Simulation summary

- InP (F-43m, No. 216), Cd_In at the In core of the 90° Shockley partial dislocation, Burgers vector 1/6⟨112⟩, line along ⟨110⟩, glide plane (111), core structure: glide set, with the double-period reconstruction, one defect per 16.7 Å of line: r2SCAN distance from Cd to its nearest atom (at the core, charge +1) 2.48 Å, Löwdin charge of Cd (at the core, charge +1) 1.24 e, distance of its best site from the core's centre (charge +1) 3.5 Å, excess Voronoi volume of its best site in the clean core (charge +1) 8.8 %
- Si-O bond cleavage in Si(OH)₃-OH by HF in aqueous solution, microsolvated by 4 extra waters, 1 mol/L etchant, associative route: DLPNO-CCSD(T)/CBS//B3LYP-D4 plus ωB97M-V/SMD solvation (remark: this method missed its lab check; the change with temperature is unreliable) log10 of the Eyring rate per bond in s⁻¹ (80 °C, 1 mol/L of etchant) 0.6
- amorphous indium gallium zinc oxide (In:Ga:Zn = 10:1:1 in atomic ratio) with interstitial hydrogen, S2 (177-atom structural model): HSE06 (relaxed in HSE06) (remark: a learned potential made the glass; the activation energy is too high, to judge by measurements) long-range migration barrier from the deepest site (charge +1) 1.47 eV
- amorphous In-Ga-Zn oxide (In:Ga:Zn = 1:1:4), Zn atom (bonded to 4 O; 3.32 Å from the defect) at an O vacancy holding one H (charge -1; as H on metal; the missing O was bonded to 1 Ga and 2 Zn; nearest metals Ga at 1.6 Å, Zn at 1.7 Å, Zn at 2.3 Å, Zn at 3.1 Å and Zn at 3.2 Å): LAK on r²SCAN geometries (remark: such values missed their lab check; a learned potential made the glass; metals trap two of the electrons, and in HSE06 such forms are almost never as stable as charge +1; the sign means little, as η is near 1) quadrupole coupling C_Q of ⁶⁷Zn 11.7 MHz
- m-HfO₂, defect pair of scandium at the hafnium position and tantalum at the hafnium position, charge -1, spin 1/2, about C1 symmetry, nucleus: Hf with 7 O at 2.05 to 2.25 Å, 3.44 Å from the atom with the most spin: HSE06 net spin on the atom (in its Voronoi cell) 0.008 electrons, net d spin on the atom (in its PAW sphere) 0.007 electrons
- amorphous In-Ga-Zn oxide (In:Ga:Zn = 2:1:3), Zn atom (bonded to 4 O; 3.23 Å from the defect) at interstitial H (charge -1; as a hydroxyl; nearest metals Ga at 2.3 Å, In at 2.7 Å, Zn at 2.7 Å, In at 2.9 Å and In at 3.0 Å): HSE06 on r²SCAN geometries (remark: such values missed their lab check; a learned potential made the glass; the structure isn't a minimum in HSE06; it may ionize in a larger cell; metals trap two of the electrons, and in HSE06 such forms are almost never as stable as charge +1; the sign means little, as η is near 1) quadrupole coupling C_Q of ⁶⁷Zn 12.7 MHz
- clean Co(0001) surface, surface Co atom (bonded to 2 H and 9 Co; 0.1 Å above the adsorbate-free surface's top heavy atom) beside reacted H2Se (split into Se (on Co) and 2 × H (on Co)), coverage 1.19 × 10¹⁴ cm⁻²: PBEsol ΔSCF on r²SCAN+rVV10 geometries (remark: its lab check passed, but had no case like this; its calibration, in a metal, may not carry over; other products may be lower; about the mean of a spin-split line) core-level Co 2p3/2 binding energy (from the Fermi level, calibrated to one measured line) 778.17 eV
- Si₀.₅Ge₀.₅(100)-2×1 with one H saturating the dangling bond of each dimer atom, etch step (*Ge)2(*SiH)Ge• + SF6(g) → (*Ge)2(*SiH)GeF + SF5(g) (the dangling bond taking F from SF6), A_cell = 1.22 nm²: transition-state theory on RPBE//r²SCAN+rVV10 (remark: r2SCAN+rVV10 missed its lab check on barriers; one random arrangement of the alloy; semilocal DFT tends to lower or remove radicals' barriers) log10 of the rate of crossing the barrier in s⁻¹ (from the gas at 1 Torr, per free site, 25 °C) 0.5, log10 of the rate of crossing the barrier in s⁻¹ (from the gas at 1 Torr, per free site, 250 °C) 1.9, log10 of the rate of crossing the barrier in s⁻¹ (from the gas at 1 Torr, per free site, 600 °C) 2.9
- HCN adsorbed on Si-terminated NbSi2(10-12) precovered with 3.9 Cl per nm², 1.53 nm² cell: optB88-vdW//rev-vdW-DF2 (remark: the same calculation in rev-vdW-DF2 missed its lab check on clean surfaces) adsorption energy (negative if bound) -2.12 eV, change in adsorption energy from the clean surface (positive if weaker) 0.00 eV
- gaseous SnMe3(NMe2), name: (dimethylamido)trimethyltin: G0W0@ωB97X-D3(BJ)//ωB97X-D3(BJ) (remark: not checked against measurements) binding energy of occupied level 14 (counted from the highest, with levels of like energy grouped) 22.4 eV, binding energy of occupied level 15 (counted from the highest, with levels of like energy grouped) 22.5 eV, binding energy of occupied level 16 (counted from the highest, with levels of like energy grouped) 26.9 eV
- H adatom on Rh(111) precovered with 1.9 hexafluoroacetylacetonate per nm², 1.57 nm² cell, hfac: hexafluoroacetylacetonate: r²SCAN+rVV10//rev-vdW-DF2 (remark: the same calculation in rev-vdW-DF2 missed its lab check on clean surfaces; the slab's lower magnetic state isn't used; the clean surface's cell may differ in width) change in adsorption energy from the clean surface (positive if weaker) 0.08 eV
- N₂* → 2 N* on NH-precovered Mo(321) (12.6 NH/nm²), slab cell with a surface area of 1.11 nm²: r²SCAN+rVV10//rev-vdW-DF2 (remark: the same calculation in rev-vdW-DF2 missed its lab check on clean surfaces' barriers; the barrier may be too high, as the path starts above the reactants' lowest state; the layer rearranges into a higher form than its reference, and a lower one may exist; any barrier to entering the layer is left out) energy of the transition state relative to the gas-phase reactant 0.16 eV
- p(2×2)-O/Ir(111) (0.25 ML, fcc hollow), C atom (bonded to 2 H, N and C; one of 2 alike) of intact adsorbed HNEt2, coverage 0.98 × 10¹⁴ cm⁻²: RPBE ΔSCF on r²SCAN+rVV10 geometries (remark: not checked against measurements) core-level C 1s binding-energy shift (relative to C bonded to 2 H, N and C in gaseous HNEt2, after adding the adsorbate-free surface's work function) -0.60 eV
- an extra Sc atom in amorphous La2O3, Fermi level at mid-gap: r²SCAN+rVV10 on r²SCAN geometries (remark: not checked against measurements; a learned potential made the glass) most stable charge state 3 e
- gas-phase dissociative ionization e⁻ + W(C2Me2)(CO)5 → W(CO)5 + MeC≡CMe⁺ + 2 e⁻, C2Me2: 2-butyne: ωB97M-V//ωB97X-D3(BJ) (remark: not checked against measurements) thermochemical threshold energy at 0 K 10.61 eV
- bare Ti(0001), ordered monolayer of the amine C8H19N (R-NH2 → RNH2*, R = octyl), 5.39 molecules per nm², 2 per cell: r²SCAN+rVV10 on rev-vdW-DF2 geometries (remark: not checked against measurements; r2SCAN+rVV10's magnetism here may be an artefact; without spin, though the layer may be magnetic) reaction energy per molecule (from the uncoated surface and the gas, negative if favourable) -1.63 eV
- interstitial O in amorphous Ga2O3, at a site where it rests at charge 0 as a peroxide ion, with O bonded to Ga at 2.14 Å, Ga at 2.16 Å, and O bonded to Ga at 1.84 Å: DD-PBE0 (remark: a learned potential made the glass; not checked against measurements, and a related check on crystals missed; a single hole may be bound too weakly; one site in one model; a lower form of another sort isn't counted) effective correlation energy U -1.24 eV
- amorphous In-Zn oxide (In:Zn = 1:3), Zn atom (neighbours O at 1.99, 2.03, 2.03 and 2.06 Å; nearest metal Zn at 2.78 Å; 2.34 Å from the defect) at interstitial H (charge +1; as a hydroxyl; nearest metals Zn at 2.3 Å, Zn at 2.4 Å, Zn at 2.5 Å, Zn at 2.8 Å and In at 3.3 Å): LAK ΔSCF on r²SCAN geometries (remark: not checked against measurements; a learned potential made the glass; includes a lasting rearrangement of the glass; without the cell's charged background, about 0.2 eV higher per unit of positive charge) core-level Zn 2p binding-energy shift (relative to its element's mean in the defect-free film) 0.31 eV
- (101) surface of α-cristobalite SiO₂ with a single-silanol density of 4.9 nm⁻², etch step (*NH)Si(CH3)3 + HCl(g) → *NH2 + SiCl(CH3)3(g) (HCl breaking the last Si-N back bond), A_cell = 1.63 nm²: rev-vdW-DF2//r²SCAN+rVV10 (remark: not checked against measurements) reaction energy (from the separated reactants to the separated products) -0.31 eV, reaction energy (from the separated reactants to the adsorbed products, before desorption) -0.73 eV, desorption energy of the gaseous product 0.43 eV
- HF₂⁻-mediated Ti–O bond scission in the TiO₂ model cluster Ti(OH)₃-OTi(OH)₃ in water, 6 additional explicit H₂O, etchant at 1 mol L⁻¹, path starting with binding of the new group at the metal center: PBE0-D3(BJ)/SMD//B3LYP-D4 (remark: this method missed its lab check; includes the metal's uptake of water; the metal may hold too few waters; forms with a further bridge, which can be much lower, were left out) Gibbs energy of the product complex relative to the separated reactants (25 °C) -22.5 kJ/mol
- La/Li-substituted BaTiO₃ in the perovskite structure (1 Ba-site La and 1 Ba-site Li per 8 f.u.), most stable configuration found, fully relaxed, P4mm symmetry, pseudocubic a ≤ b ≤ c: PBEsol (remark: not checked against measurements) lattice constant a 3.925 Å, lattice constant b 3.925 Å, lattice constant c 4.039 Å, volume per formula unit 62.23 Å³, mean bond angle at the anions that join octahedra 171.3 degrees
- the reaction IrCl(CO)3* → Ir(CO)3* + Cl* on Si-terminated IrSi(011) (axes b < a < c) precovered with 7.6 I per nm², 1.57 nm² cell: RPBE//rev-vdW-DF2 (remark: the saddle has no imaginary mode on a rigid slab; the layer rearranges into a higher form than its reference, and a lower one may exist; it binds differently on the clean surface) energy of the transition state less that on the clean surface, both relative to the gas 4.93 eV
- H_i in a-In-W-O (In:W = 14:1), charge +1, hydroxyl O bonded to In at 2.25, 2.26 and 2.28 Å, next O at 1.84 Å from H: r2SCAN (remark: a learned potential made the glass; this method's wavenumbers just missed their lab check) harmonic O-H stretch wavenumber 3577 cm-1, O-H bond length 0.973 Å, Bader charge of H 0.62 e
- diamond cubic Si (Fd-3m, No. 227), defect pair of nitrogen in an interstitial position and oxygen in an interstitial position, total magnetic moment 0 μB for q = +1 and 1 μB for q = 0: HSE06 (remark: one charge is never the lowest (negative U); such energies were too low in their lab check) vertical photoionization energy (electron release from charge 0) 0.84 eV, vertical emission energy if radiative (hole capture at charge 0) 0.30 eV
- amorphous mixed oxide of indium, gallium and zinc in the atomic proportions 1:2:1, O atom (bonded to 2 Ga and 1 Zn; to 1 In, 2 Ga and 1 Zn without the defect; 2.76 Å from the defect) at interstitial H (charge -1; as a hydroxyl; nearest metals Ga at 2.4 Å, Ga at 2.4 Å, In at 2.8 Å, Ga at 2.9 Å and Ga at 3.0 Å): r2SCAN (remark: such values missed their lab check; a learned potential made the glass; it may ionize in a larger cell; metals trap two of the electrons, and in HSE06 such forms are almost never as stable as charge +1; includes a lasting rearrangement of the glass) quadrupole coupling C_Q of ¹⁷O 5.08 MHz, field-gradient asymmetry η 0.35
- BP (F-43m), Ca on B's site at the coherent twin boundary on (111), a rotation twin, charge -1: PBEsol on rescaled r²SCAN geometries (VASP) (remark: not checked against measurements; uncertain by about 0.005 eV from the potential step across the fault) segregation energy (on the site nearest the fault plane, negative if bound, from the side of the polar fault on which the guest's energy is lower) 0.008 eV, segregation energy (on the lowest site near the fault, negative if bound, from the side of the polar fault on which the guest's energy is lower) -0.495 eV
- the gas-phase protolysis PtCl2(CO)2 + H2O2 → Pt(OOH)Cl(CO)2 + HCl: ωB97M-V//ωB97X-D3(BJ) (remark: this method missed its lab check on activation energies) activation enthalpy at 298 K (from separated reactants, singlet path) 63.5 kJ/mol
- the reaction N2H4* → 2 NH2* on Ru(10-15) precovered with 2.2 tmm per nm², 1.35 nm² cell, tmm: trimethylenemethane: harmonic transition-state theory on optB88-vdW//rev-vdW-DF2 (remark: the same calculation in rev-vdW-DF2 missed its lab check on clean surfaces' barriers; the layer has a lower arrangement that the search missed; counts from the reactant's rearranged layer; the search may have missed a lower arrangement of the layer) log10 of the backward rate constant in s⁻¹ (300 °C, per site at unit coverages) -13.6
- wurtzite ZnO with Be on 8.33% of the cation sites, (0001) film at +2% biaxial strain, one quasi-random Zn44Be4O48 cell, uniform polarization reversal through the layered hexagonal structure: HSE06 on r²SCAN+rVV10 geometries (remark: not checked against measurements) switching barrier 188.3 meV per formula unit
- SiO₂ with an underlying Si₃N₄ layer, Si atom (bonded to 4 O at 1.58 to 1.80 Å; 2.7 Å from the defect's centre; 3.3 Å into the amorphous SiO2 from the interface) at an O vacancy (charge +2; 5.2 Å into the amorphous SiO2 from the interface) in a stack: PBEsol ΔSCF on HSE06 geometries (remark: atoms' shifts narrowly missed their lab check; one small model of the interface; the frozen core made Si's shifts 12% too large in test molecules; includes this model's interface dipole) final-state (screening) part of the Si 2p shift (relative to the mean line inside the amorphous Si3N4 without the defect) 0.74 eV
- layered hexagonal ZnO, held flat, with Hf substituted on 2.08% of cation sites and 2.08% of cation sites left vacant for charge compensation, fully relaxed Zn₄₆HfO₄₈ supercell, one special quasi-random structure: PBEsol (remark: not checked against measurements) lattice constant a 3.405 Å, lattice constant c 4.530 Å
- α-Al₂O₃ (R-3c, No. 167), defect pair of carbon at the aluminum position and lanthanum at the aluminum position, charge +2, spin 1/2, about C1 symmetry, nucleus: La with 11 O at 2.14 to 3.05 Å, part of the defect, 2.14 Å from the atom with the most spin: HSE06 (remark: the isotropic part lacks core polarization) principal ¹³⁹La hyperfine value (smallest in size) 27.8 MHz, principal ¹³⁹La hyperfine value (middle in size) 28.7 MHz, principal ¹³⁹La hyperfine value (largest in size) 232 MHz